First-principles data

orthorhombic CuInTe2 (Pmn21, No. 31) was studied in r2SCAN meta-GGA, where its energy of formation equals -0.32 eV/atom. In the lab, CuInTe2 (I-42d) shows a formation enthalpy of -107.1 kJ/mol.

triclinic CdSnPSb (P1, No. 1) was studied in PBE0, where its computed widest gap near the Fermi level equals 1.388 eV and its computed gap between filled and empty levels equals 1.388 eV.

A (110)-oriented slab of MnPt2Al (ca. 12 Å thick, outermost aluminum exchanged for gallium) was studied in PBEsol+DMFT, where its computed band gap equals 0.00 eV.

Within rVV10, neutral tellurium on the copper site in rhombohedral Cu2TeBr6 (R-3, No. 148) (relative to the pure elements, supercell of 36 atoms) is found to have a defect formation energy of 1.90 eV.

A lanthanum substitutional on yttrium in monoclinic YVOSe2 (C2/m, No. 12) (site fraction 1/6) was studied in r2SCAN meta-GGA, where its lattice constant a equals 11.60 Å, its lattice constant b equals 3.728 Å, its lattice constant c equals 8.439 Å, its mean distance from the doped site to its 3 nearest neighbours equals 2.444 Å and its change in volume per atom equals 1.054 %.

Within DFT-LDA, a cobalt substitutional on molybdenum in A15 Mo3Al (Pm-3n, No. 223) (dopant: Co, 8.33%) is found to have a density of states within about 0.4 eV of the Fermi level of 0.609 states/eV per atom.

A magnesium substitutional on calcium in orthorhombic CaF2 (site fraction 1/8) was studied in r2SCAN meta-GGA, where its computed widest gap near the Fermi level equals 8.221 eV and its computed gap between filled and empty levels equals 8.221 eV. In experiments on undoped CaF2 (Fm-3m), the band gap is 12.2 eV.

monoclinic Ca3Ag2Ge4 (C2/m, No. 12) was studied in DFT (PBEsol) (remark: without LO-TO splitting), where its top optical phonon equals 224 cm-1.

A bismuth substitutional on platinum in A15 Mo3Pt (Pm-3n, No. 223) (site fraction 1/8) was studied in HSE06 hybrid DFT, where its density of states within about 0.4 eV of the Fermi level equals 0.736 states/eV per atom.

Within HSE06 hybrid DFT, a (0 0 1) slab of monoclinic Ti7Mn2 (C2/m, No. 12) (slab thickness = 17.9 Å) is found to have a density of states within about 0.2 eV of the Fermi level of 0.769 states/eV per atom.

Within r2SCAN meta-GGA, a neutral Co-on-Al antisite (next to 6 Al, 4 Ni and 4 Ru) in Ru3CoNi2Al6 (Amm2) (24-atom cell, from the pure elements) is found to have a defect formation energy of 1.88 eV.

Within optB88-vdW, the (110) surface of RbCuC2 (P4/mmm) (6.3 Å film) is found to have an ionization energy of 4.58 eV.

A neutral Mg interstitial in Mg3Zn4S5Se2 (R3m) (42-atom cell, from the pure elements) was studied in DFT (PBEsol), where its defect formation energy equals 1.55 eV.

tetragonal RhCo2Ni2Al5 (P4/mmm, No. 123) was studied in PBEsol+SOC, where its net moment equals 0.03 μB/atom.

Within HSE06 hybrid DFT, the (110) surface of Hf2TaNi (P4/mmm) (6.6 Å film) is found to have a computed band gap of 0.00 eV.

A (1 0 1) slab of tetragonal Fe4Zn3 (I4/mmm, No. 139) (slab thickness = 8.6 Å) was studied in N12, where its net moment equals 1.23 μB/atom.

A bromine substitutional on sulfur (site 6 of 7) in trigonal MgZn7S7Se (P3m1, No. 156) (site fraction 1/21) was studied in DFT (PBEsol), where its substitution energy equals 1.92 eV.

RhCo3Ni2 (P3m1) was studied in PBEsol+SOC, where its net moment equals 1.12 μB/atom.

The (010) surface of Cu2SiSe3 (Cc) (17.4 Å film) was studied in HSE06 hybrid DFT, where its computed band gap equals 1.18 eV.

Within PET-OMat-S+D3(BJ) (machine-learned potential), a (11-20) slab of hexagonal CsVCl3 (slab thickness = 14.4 Å) (remark: not the ground state) is found to have a surface energy of 0.27 J/m2.

A (100)-oriented slab of CuBiO3 (around 10 Å in thickness, indices relative to the ordered structure's axes, outermost Bi exchanged for P) was studied in HSE06 hybrid DFT, where its largest spin moment on one atom equals 0.705 μB.

Within HSE06 hybrid DFT, a (1 0 0) slab of triclinic Au13Cu2 (P-1, No. 2) (slab thickness = 9.9 Å) is found to have a computed band gap of 0.00 eV.

A (1 1 0) slab of orthorhombic Ga2NP (Pmc21, No. 26) (slab thickness = 9.1 Å) was studied in DFT (PBEsol), where its ionization energy equals 5.38 eV.

Within HISS, a lutetium substitutional on yttrium in hexagonal Mg3Y3CuSi2 (P-62m, No. 189) (site fraction 1/9) is found to have a density of states within about 0.4 eV of the Fermi level of 0.240 states/eV per atom.